crystal & symmetry & system & method & remark & result \\
\hline
YPdGa₂Al₄ & P4/mmm, tetragonal & neutral native Ga interstitial, 32-atom cell & DFT-PBEsol & - & electronic DOS in a window of about ±0.4 eV centered on the Fermi energy 0.269 states/eV per atom \\
Ba₂Pd₃In & R3̄m, rhombohedral & - & DFT-HSE06 & - & electronic DOS in a window of about ±0.4 eV centered on the Fermi energy 0.500 states/eV per atom \\
TiNb₂Ru₆Al₃ & I4/mmm, tetragonal & - & rev-vdW-DF2 & - & electronic DOS in a window of about ±0.4 eV centered on the Fermi energy 0.490 states/eV per atom \\
CuNi₂TeO₆ & R3, rhombohedral & Bi dopant on a Cu site, 1 in 4 & r2SCAN+rVV10 & doubtful: the cells may differ in a second way, such as a distortion that only some of them made, so their differences needn't come from the stated change & electronic DOS in a window of about ±0.4 eV centered on the Fermi energy 0.113 states/eV per atom \\
TaNbMoAl₉ & Fmm2, orthorhombic & Sn dopant on an Al site (next to 8 Al, 2 Mo and 2 Nb), 1 in 27 & DFT-r2SCAN & - & electronic DOS in a window of about ±0.4 eV centered on the Fermi energy 0.345 states/eV per atom \\
NbRu₂Cu & P4/mmm, tetragonal & neutral Ru-on-Cu antisite defect, 32-atom cell & r2SCAN+SOC & - & electronic DOS in a window of about ±0.4 eV centered on the Fermi energy 0.827 states/eV per atom \\
Ba₆PtAu₂Zn & R3, rhombohedral & neutral native Pt interstitial, 30-atom cell & DFT-r2SCAN & - & electronic DOS in a window of about ±0.4 eV centered on the Fermi energy 0.707 states/eV per atom \\
Mo2CrRuN4 & P3m1 & neutral Cr-on-Mo antisite (site 2 of 2), 32-atom cell & DFT-r2SCAN & - & electronic DOS in a window of about ±0.4 eV centered on the Fermi energy 0.637 states/eV per atom \\
Y₃Au₄Si₄ & Immm, orthorhombic & Ag dopant on an Au site (3-fold site), 25% Ag & DFT-r2SCAN & - & electronic DOS in a window of about ±0.4 eV centered on the Fermi energy 0.353 states/eV per atom \\
TiAl₂ & I4₁/amd, tetragonal & Mg dopant on an Al site (next to 8 Al and 4 Ti), 1 in 16 & DFT (LDA) & - & electronic DOS in a window of about ±0.4 eV centered on the Fermi energy 0.467 states/eV per atom \\
Mo₂RuAl₅ & P4/mmm, tetragonal & Fe dopant on a Ru site, 1 in 4 & LDA+SOC & - & electronic DOS in a window of about ±0.4 eV centered on the Fermi energy 0.684 states/eV per atom; highest spin moment of any atom 1.729 μB; largest absolute orbital contribution to an atom's magnetic moment 0.030 μB \\
TiMo₃Se₇Te & P1, triclinic & neutral Mo-on-Se antisite defect (site 2 of 7), 24-atom cell & HISS & doubtful: the average over energy may be far from the value at the Fermi level itself, and can even change the other way & electronic DOS in a window of about ±0.4 eV centered on the Fermi energy 0.113 states/eV per atom \\
Ti₆In₂N & P4/mmm, tetragonal & Pb dopant on an In site, 1 in 8 & HSEsol & - & electronic DOS in a window of about ±0.4 eV centered on the Fermi energy 0.795 states/eV per atom \\
Si₇C₅Ge₂ & I4̄m2, tetragonal & Bi dopant on a Si site (site 4 of 4), 7.14% Bi & DFT-r2SCAN & - & electronic DOS in a window of about ±0.4 eV centered on the Fermi energy 0.184 states/eV per atom \\
SnGe₃ & R3m, rhombohedral & P dopant on a Ge site (next to 4 Ge), 4.76% P & DFT (LDA) & - & electronic DOS in a window of about ±0.4 eV centered on the Fermi energy 0.158 states/eV per atom \\
LiLaGe₂ & Pnma, orthorhombic & neutral missing Ge atom (4-fold site), 32-atom cell & r2SCAN+rVV10+SOC & - & electronic DOS in a window of about ±0.4 eV centered on the Fermi energy 0.285 states/eV per atom \\